Computed values

crystal & symmetry & case & functional & remark & result \\
\hline
vacuum-separated ZrO$_{2}$ (010) slab containing 5 cation planes and constructed from the non-centrosymmetric orthorhombic structure (space group Pca2_1) & - & bare slab, polar direction along c & r²SCAN+rVV10 & not checked against measurements; it may have no barrier to the lower form; only metastable & surface formation energy (mean of both faces) 2.20 J m-2; E − E(bulk monoclinic P21/c) 771.4 meV per cation; E$_{rel}$ with respect to the lowest minimum located for this film 30 meV per cation; magnitude of the vacuum-level offset between the two faces 0.06 eV \\
a free-standing (100) film of 6 cation layers cut from polar orthorhombic (Pca21) HfO2 & - & polar axis c, with 1 HCl taken up on each face per 25 Å² cell & HSE06 on r²SCAN+rVV10 geometries & not checked against measurements & surface formation energy (mean of both faces, relative to the crystal and free HCl at 0 K) 0.66 J m-2; relative energy (references: bulk monoclinic P21/c and free HCl, 0 K) 246.8 meV per cation; parent bulk phase energy with the monoclinic (P21/c) bulk set to zero 72.4 meV per cation; total-energy change on adsorption per HCl added to the pristine slab (negative if stabilizing) -1.358 eV \\
a free-standing (110) film of 6 cation layers cut from tetragonal (P42/nmc) Hf0.5Zr0.5O2 & - & indexed on a 3.6 × 3.6 × 5.2 Å cell, Hf and Zr in alternate planes, with 2 × (O added as a peroxide) on each face per 26 Å² cell & r²SCAN on r²SCAN+rVV10 geometries & not checked against measurements; it may have no barrier to the lower form; only metastable & surface formation energy (mean of both faces, relative to the crystal and free O2 at 0 K) 2.14 J m-2; relative energy (references: bulk monoclinic P21/c and free O$_{2}$, 0 K) 699.2 meV per cation; peroxide formation energy per added O, referenced to the clean slab and O$_{2}$ (negative = exothermic) 0.184 eV; magnitude of the vacuum-level offset between the two faces 0.01 eV \\
IrSi & Pnma & (201) face, outer planes as cut: Ir/Si/Si/Ir at depths of 0.0/0.4/0.7/1.1 Å, axes: 5.6 × 3.3 × 6.3 Å & optB88-vdW//rev-vdW-DF2 & not checked against measurements & surface formation energy 2.38 J m-2 \\
AlNi & Pm-3m & (111) face, outer planes as cut: Ni/Al/Ni/Al at depths of 0.0/0.8/1.7/2.5 Å & optB88-vdW//rev-vdW-DF2 & not checked against measurements & surface formation energy (at mid-range chemical potentials) 2.15 J m-2 \\
Cu & Fm-3m & crystal surface cut parallel to the (7 5 -1) plane, unreconstructed (110) vicinal & PBEsol & not checked against measurements & surface formation energy 1.95 J m-2 \\
free-standing α-PbO$_{2}$-type (Pbcn) SnO$_{2}$(110) slab with 5 cation layers & - & indexed with a = 4.7 Å, b = 5.7 Å, c = 5.2 Å, no adsorbates & r²SCAN+rVV10 & not checked against measurements & surface formation energy (mean of both faces) 1.72 J m-2; relative energy with respect to the bulk rutile phase (P42/mnm) 457.5 meV per cation; ΔE$_{bulk}$ of the parent crystal vs. rutile (P42/mnm) 41.3 meV per cation; magnitude of the vacuum-level offset between the two faces 0.00 eV \\
freestanding corundum-type Al$_{2}$O$_{3}$ (α phase, R-3c) nanosheet with (0001) faces and a thickness of 8 cation layers & - & Miller indices referred to a 4.8 × 4.8 × 13.0 Å cell, 3 H$_{2}$O adsorbed per 20 Å² surface cell on each side & one-shot HSE06 on r²SCAN+rVV10 orbitals and geometries & the same calculation in r2SCAN+rVV10 missed its lab check & surface formation energy (mean of both faces, relative to the crystal and free H2O at 0 K) -0.18 J m-2; total-energy change on adsorption per H$_{2}$O added to the pristine slab (negative if stabilizing) -0.784 eV \\
TiSi2 & Fddd & (111) surface, outer planes as cut: Ti/Ti/Si/Si at depths of 0.0/0.9/1.3/2.2 Å, axes: 4.8 × 8.3 × 8.5 Å & r²SCAN+rVV10//rev-vdW-DF2 & not checked against measurements & surface formation energy (at mid-range chemical potentials) 3.61 J m-2 \\
isolated MgO(100) slab of 8 cation planes built from the B1 (Fm-3m) phase & - & (2×2) cell, NH-for-O substitution at a coverage of 2 per 35 Å² on each side & r²SCAN+rVV10 & not checked against measurements & surface formation energy (mean of both faces, relative to the crystal and free NH3 and H2O at 0 K) 2.90 J m-2; energy relative to the bulk rock salt (Fm-3m) phase and free NH3 and H2O at 0 K 396.2 meV per cation; E$_{sub}$ per O replaced by NH (referenced to the clean slab, NH$_{3}$ consumed, H$_{2}$O formed, negative if favored) 1.765 eV \\
free-standing brookite TiO$_{2}$(100) slab with 6 cation layers & - & 9.2 × 5.4 × 5.1 Å cell setting, surface peroxide formed by adding 1 O per face per 28 Å² cell & r²SCAN+rVV10 & not checked against measurements & surface formation energy (mean of both faces, relative to the crystal and free O2 at 0 K) 1.60 J m-2; peroxide formation energy per added O, referenced to the clean slab and O$_{2}$ (negative = exothermic) 0.391 eV; magnitude of the vacuum-level offset between the two faces 0.01 eV; ΔIP vs. bare film (bulk VBM reference, mean of both surfaces) 0.09 eV \\
RhSi & Pnma & (201) face, outer planes as cut: RhSi/RhSi/Rh/Si at depths of 0.0/1.0/1.3/1.6 Å, axes: 5.6 × 3.1 × 6.4 Å & optB88-vdW//rev-vdW-DF2 & not checked against measurements & surface formation energy 2.27 J m-2 \\
unsupported 5-cation-layer slab model of the (111) surface of cubic fluorite CeO$_{2}$ (Fm-3m) & - & 51 Å² surface cell, 1 × (one O swapped for 2 F) on each of the top and bottom faces & LDA on r²SCAN+rVV10 geometries & not checked against measurements & surface formation energy (mean of both faces, relative to the crystal and free HF and H2O at 0 K) 0.48 J m-2; energy relative to the bulk cubic (fluorite, Fm-3m) phase and free HF and H2O at 0 K 151.5 meV per cation; total-energy change per oxygen atom of the bare film replaced by 2 F, with uptake of HF and release of H$_{2}$O (exothermic if negative) -1.730 eV; magnitude of the vacuum-level offset between the two faces 0.00 eV \\
NiSi & Pnma & (100) surface, outer planes as cut: Si/Ni/Ni/Si at depths of 0.0/0.9/1.0/1.9 Å, axes: 5.2 × 3.4 × 5.6 Å & r²SCAN+rVV10//rev-vdW-DF2 & not checked against measurements & surface formation energy 2.63 J m-2 \\
Rh & Fm-3m & (354) face, unreconstructed (111) vicinal & LDA on rescaled PBEsol geometries & not checked against measurements & surface formation energy 2.94 J m-2 \\
wurtzite GaN (11-20) slab model (space group P63mc, 11 cation layers, no substrate) & - & no adsorbates & one-shot HSE06 on r²SCAN+rVV10 orbitals and geometries & not checked against measurements & surface formation energy (mean of both faces) 1.88 J m-2; energy relative to bulk wurtzite (P63mc) 304.4 meV per cation \\
NbSi$_{2}$ & P6$_{4}$22 & (0001) face & optB88-vdW//rev-vdW-DF2 & not checked against measurements & surface formation energy 2.33 J m-2 \\
Al$_{3}$V & I4/mmm & (103) face, outer planes as cut: Al/Al/V/Al at depths of 0.0/0.6/1.1/1.7 Å, axes: 3.8 × 3.8 × 8.3 Å & rev-vdW-DF2 & not checked against measurements & surface formation energy (at mid-range chemical potentials) 2.06 J m-2; surface formation energy (Al-poor limit) 2.12 J m-2; surface formation energy (Al-rich limit) 2.01 J m-2 \\
PtSi & Pnma & (100) face, outer planes as cut: Pt/Pt/Si/Si at depths of 0.0/0.1/1.0/1.9 Å, axes: 5.7 × 3.6 × 6.0 Å & rev-vdW-DF2 & not checked against measurements & surface formation energy (at mid-range chemical potentials) 1.94 J m-2; surface formation energy (Si-poor limit) 1.74 J m-2; surface formation energy (Si-rich limit) 2.13 J m-2 \\
free-standing α-PbO$_{2}$-type (Pbcn) GeO$_{2}$(110) slab with 5 cation layers & - & indexed with a = 4.3 Å, b = 5.3 Å, c = 4.8 Å, no adsorbates & LDA on r²SCAN+rVV10 geometries & not checked against measurements & surface formation energy (mean of both faces) 1.54 J m-2; relative energy with respect to the bulk rutile phase (P42/mnm) 404.9 meV per cation; ΔE$_{bulk}$ of the parent crystal vs. rutile (P42/mnm) 91.3 meV per cation; magnitude of the vacuum-level offset between the two faces 0.01 eV \\
wurtzite AlN (10-10) slab model (space group P63mc, 6 cation layers, no substrate) & - & 2×1 lateral supercell (A = 31 Å²), top and bottom surfaces each carrying 2 NH$_{3}$ & r²SCAN on r²SCAN+rVV10 geometries & not checked against measurements & surface formation energy (mean of both faces, relative to the crystal and free NH3 at 0 K) 0.01 J m-2; relative energy (bulk P63mc wurtzite plus free NH$_{3}$ at 0 K set to zero) 2.1 meV per cation; total-energy change on adsorption per NH$_{3}$ added to the pristine slab (negative if stabilizing) -2.343 eV \\
C2/m β-Ga$_{2}$O$_{3}$ as a free-standing (100) film of 2 cation layers & - & indexed with a = 12.2 Å, b = 3.0 Å, c = 5.8 Å, no adsorbates & r²SCAN on r²SCAN+rVV10 geometries & not checked against measurements & surface formation energy (mean of both faces) 0.63 J m-2; energy relative to the bulk β (C2/m) phase 346.5 meV per cation; magnitude of the vacuum-level offset between the two faces 0.00 eV \\